transition-state theory on RPBE//r2SCAN+rVV10 gives the ligand transfer F* + PCl3 → Cl* + PFCl2, which hands Cl to a top Si atom (originally bonded to 3 O and 1 F) on α-cristobalite SiO₂(101) with an F coverage of 4.9 nm⁻² (surface area of 1.63 nm² per cell) (remark: r2SCAN+rVV10 missed its lab check on barriers) a log10(rate/s⁻¹) per free site, from the gas at 1 Torr and 150 °C of -29.0, a log10(rate/s⁻¹) per free site, from the gas at 1 Torr and 250 °C of -23.2 and a log10(rate/s⁻¹) per free site, from the gas at 1 Torr and 350 °C of -19.3.
transition-state theory on r2SCAN+rVV10 predicts that the reaction Ge2H6(g) → Ge2H5* + H* (dissociative adsorption; Ge2H5 goes to the Ge adatom and H to the Ge rest atom) at an adatom and the nearest rest atom (bare Ge and bare Ge) on 2×2 adatom structure of clean Ge(111) (A = 1.66 nm² per surface cell) (remark: this method missed its lab check on barriers; a lower path may exist) has a log10(rate/s⁻¹) per free site from the gas at 1 Torr, 300 °C of -2.8, a log10(rate/s⁻¹) per free site from the gas at 1 Torr, 400 °C of -2.1, a log10(rate/s⁻¹) per free site from the gas at 1 Torr, 500 °C of -1.5, a log10(k/s⁻¹) from the adsorbed state at 300 °C of 4.8, a log10(k/s⁻¹) from the adsorbed state at 400 °C of 5.9 and a log10(k/s⁻¹) from the adsorbed state at 500 °C of 6.7.
transition-state theory on rev-vdW-DF2//r2SCAN+rVV10 predicts that the etch step (*Si)(*SiF)2SiF + NH3(g) → (*Si)(*SiF)2Si(NH2) + HF(g) (NH3 replacing F) on Si(110), with one F on each top Si atom (1.25 nm² cell) (remark: r2SCAN+rVV10 missed its lab check on barriers; the products lie above the transition state) has a log10(r/s⁻¹) for barrier crossing per vacant site from the gas at 1 Torr and 25 °C of -2.1, a log10(r/s⁻¹) for barrier crossing per vacant site from the gas at 1 Torr and 250 °C of -0.4, a log10(r/s⁻¹) for barrier crossing per vacant site from the gas at 1 Torr and 600 °C of 0.6, a log10(k/s⁻¹) for barrier crossing from the adsorbed state at 25 °C of -1.6, a log10(k/s⁻¹) for barrier crossing from the adsorbed state at 250 °C of 4.4 and a log10(k/s⁻¹) for barrier crossing from the adsorbed state at 600 °C of 7.6.